Calculated properties

Compound  Space group  Case  Functional  Strain energy [meV per atom]  avg. in-plane stress (+ = tension) [GPa]
Zn7S6Se  Imm2  -1.5% (001) biaxial strain, out-of-plane dimension fixed  Stillinger-Weber (force field)  5.775  -3.236